Calculated properties

* tetragonal NiIr₂O₆ (P4₂/mnm, no. 136): r2SCAN+U energy of formation -1.05 eV/atom